Task: estimate the PBEsol ΔSCF on r²SCAN geometries result for an Al atom (bonded to 4 O at 1.75 to 1.91 Å and 1 F at 1.81 Å; bonded to the added F; 3.0 Å into the amorphous Al2O3 from the electrode's outer plane) at F on O's site (1.8 Å into the amorphous Al2O3 from the electrode's outer plane) in a stack of W(110)/amorphous Al2O3/W(110) with an excess of 6.2 O atoms nm⁻² (remark: atoms' shifts narrowly missed their lab check; one small model of the interface; the stack has a lower, rebuilt form; includes a wider rearrangement of the stack; atoms move off their sites; the shift's zero is unsure by a few tenths of an eV; the frozen core made Al's shifts 12% off in test molecules).
Answer: Al 2p core-level shift relative to the mean binding energy 3 to 5.5 Å from the metal in defect-free amorphous Al2O3 -0.41 eV, Al 2p core-level shift in the initial-state approximation, referenced to the average over sites 3–5.5 Å from the metal in defect-free a-Al2O3 -0.46 eV and total minus initial-state Al 2p binding-energy shift, both referenced to the average 3–5.5 Å from the metal in amorphous Al2O3 without the defect 0.05 eV

Task: estimate the r²SCAN ΔSCF on HSE06 geometries result for an Al atom (bonded to 4 O at 1.80 to 2.18 Å and 1 S at 2.33 Å; bonded to the added S; 1.5 Å into the amorphous Al2O3 from the interface) at an O vacancy with added S (charge 0; 0.4 Å into the amorphous Al2O3 from the interface) in a stack of amorphous Al2O3 on amorphous In3GaZn2O8 (remark: atoms' shifts narrowly missed their lab check; one small model of the interface; includes a wider rearrangement of the stack; the frozen core made Al's shifts 12% off in test molecules).
Answer: Al 2p core-level shift relative to the same atom in the defect-free structure -0.08 eV

Task: estimate the HSE06 ΔSCF result for an Al atom (bonded to 5 O at 1.75 to 2.01 Å; 3.0 Å from the defect's centre; 3.1 Å into the amorphous Al2O3 from the interface) at an O vacancy with added S (charge +6; 0.9 Å into the amorphous Al2O3 from the interface) in a stack of amorphous Al2O3 on amorphous InGaZn4O7 (remark: atoms' shifts narrowly missed their lab check; one small model of the interface; includes a wider rearrangement of the stack; an unsure alignment; atoms move off their sites; the passivant doesn't stay bonded at the defect; the frozen core made Al's shifts 12% off in test molecules).
Answer: Al 2p core-level shift relative to the same atom in the defect-free structure 1.67 eV

Task: estimate the HSE06 ΔSCF result for an Al atom (bonded to 5 O at 1.84 to 2.21 Å and 1 As at 2.59 Å; bonded to the added O; 1.3 Å into the amorphous Al2O3 from the interface) at an As dangling bond (backed by one Al, one Ga and one In) with added OH (charge -2; 0.1 Å into the In0.5Ga0.5As from the interface) in a stack of Al2O3/In0.5Ga0.5As(001) stack (As-terminated substrate) (remark: atoms' shifts narrowly missed their lab check; one small model of the interface; the alloy is an ordered stand-in; the passivant doesn't stay bonded at the defect; the defect has rebonded away from its first site; the frozen core made Al's shifts 12% off in test molecules).
Answer: Al 2p core-level shift relative to the same atom in the defect-free structure -0.79 eV

Task: estimate the PBEsol ΔSCF on HSE06 geometries result for an Al atom (bonded to 4 O at 1.77 to 1.87 Å and 1 P at 2.64 Å; bonded to the added P; 1.5 Å into the amorphous Al2O3 from the interface) at a Si dangling bond (backed by two Si and one O) with P in place of the Si (charge -2; 0.5 Å into the Si from the interface) in a stack of Al2O3 on Si(001) (remark: atoms' shifts narrowly missed their lab check; one small model of the interface; includes a wider rearrangement of the stack; the defect has rebonded away from its first site; the frozen core made Al's shifts 12% off in test molecules).
Answer: aluminum 2p binding energy minus its average over the interior of the amorphous Al2O3 lacking the defect -1.96 eV, initial-state term of the Al 2p XPS chemical shift, measured from the mean peak position within the amorphous Al2O3 layer of the model without the defect -1.29 eV and Al 2p CLS, screening part (ref. mean line inside defect-free a-Al2O3) -0.67 eV

Q: What does PBEsol ΔSCF on r²SCAN geometries give for a N vacancy next to an Al atom occupying a B lattice site (VN–AlB) in h-BN (at the measured lattice, charge +1, atom: Al with 3 N at 1.77 to 2.14 Å, part of the defect) (remark: such values missed their lab check, which had only other elements)?
A: The Al 2p core-level binding energy shift relative to substitutional Al on the B site in charge state 0 is 1.81 eV.

Task: estimate the r²SCAN ΔSCF on HSE06 geometries result for an Al atom (bonded to 5 O at 1.80 to 1.99 Å; 3.2 Å from the defect's centre; 0.1 Å into the amorphous InGa3Zn2O8 from the interface) at an O vacancy with added S (charge +2; 1.4 Å into the amorphous InGa3Zn2O8 from the interface) in a stack of all-amorphous Al2O3-on-InGa3Zn2O8 stack (remark: atoms' shifts narrowly missed their lab check; one small model of the interface; includes a wider rearrangement of the stack; an unsure alignment; atoms move off their sites; the frozen core made Al's shifts 12% off in test molecules; includes this model's interface dipole).
Answer: aluminum 2p binding energy minus its average over the interior of the amorphous Al2O3 lacking the defect 0.64 eV

Q: What does HSE06 ΔSCF give for an Al atom (bonded to 5 O at 1.79 to 1.90 Å; 2.3 Å from the defect's centre; 0.8 Å into the amorphous Al2O3 from the interface) at an O vacancy (charge -1; spin moment 1 μB; at the interface) in a stack of orthorhombic Hf0.5Zr0.5O2(100) on amorphous Al2O3 (remark: atoms' shifts narrowly missed their lab check; one small model of the interface; the alloy is an ordered stand-in; the mean of any spin-split line; the frozen core made Al's shifts 12% off in test molecules)?
A: The Al 2p core-level shift relative to the same atom in the defect-free structure is -0.28 eV.

Task: estimate the HSE06 ΔSCF on r²SCAN geometries result for substitutional S next to substitutional Al (SGe–AlGe) in diamond-cubic Ge (at the measured lattice, charge +1, atom: Al with 1 S at 2.44 Å and 3 Ge at 2.45 to 2.46 Å, part of the defect) (remark: such values missed their lab check, which had only other elements; one k-point can split like atoms by about 0.3 eV).
Answer: Al 2p core-level binding energy shift relative to substitutional Al on the Ge site in charge state -1 1.29 eV

Q: What does r²SCAN ΔSCF give for Al on Si's site next to O on C's site in 4H-SiC [P63mc] (4H polytype, charge +1, on the Si site with 4 C at 1.88 to 1.89 Å and the C site with 4 Si at 1.88 to 1.90 Å, atom: Al with 3 C at 1.94 Å and 1 O at 2.07 Å, part of the defect) (remark: such values missed their lab check, which had only other elements)?
A: The Al 2p core-level binding energy shift relative to substitutional Al on the Si site in charge state -1 is 1.86 eV, the initial-state contribution to the Al 2p core-level shift relative to substitutional Al on the Si site in charge state -1 is 1.75 eV and the final-state screening term in ΔE_B(Al 2p) relative to Al_Si(q = -1) is 0.11 eV.

Q: What does PBEsol ΔSCF on HSE06 geometries give for an Al atom (bonded to 4 N at 1.80 to 1.91 Å; 1.8 Å from the defect's centre; 1.4 Å into the Al0.25Ga0.75N from the interface at the N face (000-1) of Al0.25Ga0.75N) at an N dangling bond (backed by two Al and one Ga) (charge -1; 1.1 Å into the Al0.25Ga0.75N from the interface at the N face (000-1) of Al0.25Ga0.75N) in a stack of SiO2/Al0.25Ga0.75N (polar faces) (remark: atoms' shifts narrowly missed their lab check; one small model of the interface; the frozen core made Al's shifts 12% off in test molecules)?
A: The E_B(Al 2p) − ⟨E_B⟩(Al 2p inside defect-free Al0.25Ga0.75N) is -1.01 eV, the Al 2p initial-state shift with respect to the average binding energy in the interior of the Al0.25Ga0.75N without the defect is -1.14 eV and the core-hole screening term in the aluminum 2p photoemission shift from the mean line inside the Al0.25Ga0.75N before the defect is introduced is 0.13 eV.